Calculated properties

InGaZnO4 in P2/m, vacancy of In, Ga and Zn ordered in rows, charge -2, spin 1/2, on the In site with 6 O at a mean 2.19 Å, about Cs symmetry, nucleus: O with 1 Zn at 2.02 Å and 2 In at 2.23 Å, with the most spin | r²SCAN on HSE06 geometries (remark: in a test radical the isotropic part was over 25% off the all-electron value) | Fermi contact hyperfine coupling a_iso of ¹⁷O: -92.2 MHz | electron–nuclear dipolar coupling constant T for ¹⁷O (A∥ = A_iso + 2T): -115 MHz